First-principles data

Calculations on neutral H_i in Rb2AgCuBr4Cl2 (space group I4/mmm) (40-atom cell) with r2SCAN yield a theoretical max. energy gap near EF of 2.480 eV and a theoretical electronic gap between occupied and empty levels of 0.000 eV.
With PBEsol, we obtain for CrMoAs2(110) (space group Pmc2_1) (11.6 Å film) an electron work function of 4.86 eV.
With AM05, we obtain for neutral Au_Sr in Sr2AuSb (space group P4/mmm) (32-atom cell) a N(E) within ~0.4 eV of EF of 0.327 states/eV per atom.
Calculations on Au_Pd in ScPdNi2 (space group P4/mmm) (1 in 8) with r2SCAN yield a N(E) within ~0.4 eV of EF of 0.617 states/eV per atom and a largest atomic spin magnetic moment of 0.328 μB.
Calculations on neutral V_Pb (site 1 of 3) in Pb3Sn3S4Se2 (space group P3m1) (36-atom cell) with HSE06 (remark: doubtful: the cells may differ in a second way, such as a distortion that only some of them made, so their differences needn't come from the stated change) yield a theoretical max. energy gap near EF of 0.498 eV.
With PBEsol, we obtain for Mg3HgSSe3 (space group Pm) a mean atomic volume of 25.9 Å3/atom.
Calculations on LaAgCu2F8 (space group C2) with TASK yield a theoretical max. energy gap near EF of 4.642 eV and a theoretical electronic gap between occupied and empty levels of 0.000 eV.
Calculations on Se_O in rock-salt ZnO (1 in 27) with SevenNet-l3i5 (machine-learned potential) yield an energy of substitution of 3.82 eV.
With PBEsol, we obtain for TaWN (space group P4/nmm) a mean atomic volume of 12.3 Å3/atom.
Calculations on Bi_Pd (4-fold site) in Pd2Si (space group P31m) (1 in 18) with PBEsol yield a N(E) within ~0.4 eV of EF of 0.261 states/eV per atom.
Calculations on the (100) surface of BaPdCuSb2 (space group P4/nmm) (9.3 Å film) with PBEsol yield a N(E) within ~0.2 eV of EF of 0.431 states/eV per atom.
Calculations on a nanosheet of ordered W0.5Mo0.5Te2 (space group Cmm2) (3 layers) with HSE06 yield a theoretical direct gap Eg,dir of 1.453 eV and a mh* (harmonic average over directions) of 0.466 m₀.
Calculations on NbGa(001) (space group I4_1/amd) (9.8 Å film) with r2SCAN (remark: doubtful) yield an electron work function of 4.05 eV.
Calculations on Hf3Co2Cu(110) (space group P4/mmm) (8.9 Å film) with HSE06 (remark: doubtful: it includes the strain energy of another functional's geometry) yield a surface energy per unit area of 1.64 J/m2.
Calculations on Mg4Pt5Cu (space group P4/mmm) with r2SCAN (remark: doubtful) yield a N(E) within ~0.4 eV of EF of 0.254 states/eV per atom.
With HSE06, we obtain for neutral Ta_Ni in TaNi (space group P4/mmm) (32-atom cell) a N(E) within ~0.4 eV of EF of 0.730 states/eV per atom.
With HSE06, we obtain for Ru3Co2Ni2(010) (space group Cm) (3.9 Å film) (remark: doubtful: the run may have ended in a false, metastable or unconverged electronic or spin state) an electron work function of 3.96 eV.
With PBEsol, we obtain for La2YNi (space group Pnma) a lattice constant a of 6.932 Å, a cell parameter along the b axis of 10.03 Å and a lattice parameter c of 6.287 Å.
With PBEsol, we obtain for Nb substituting for Se in NiSeO4 (space group Cmcm) (1 in 6) a net spin magnetic moment per cell of 11.07 μB and a largest atomic spin magnetic moment of 1.521 μB.
Calculations on SrPdSb (space group P6_3/mmc) with BEEF-vdW yield a N(E) within ~0.4 eV of EF of 0.754 states/eV per atom.
With PBEsol, we obtain for neutral Fe_Cr in Fe2CrCSn (space group P4/mmm) (30-atom cell, from the pure elements) (remark: doubtful) a ΔEf of -0.09 eV.
With HSE06, we obtain for RbTlI2 (space group R3m) a theoretical band-gap energy of 3.68 eV.
Calculations on CsTlSe2 (space group I4/mcm) with PBEsol (remark: doubtful) yield a mean clamped-ion dielectric constant of 6.708 and a polarization-averaged long-wavelength refractive index of 2.590.
With HSE06, we obtain for NbMo5(010) (space group C2/m) (6.7 Å film) an electron work function of 4.72 eV.